Calculated properties

DD-RSH-CAM with spin-orbit coupling predicts that LiGeB6 (Cmce) has a calculated minimum direct energy gap less the fundamental gap with the dielectric-dependent range-separated hybrid DD-RSH-CAM of 0.49 eV.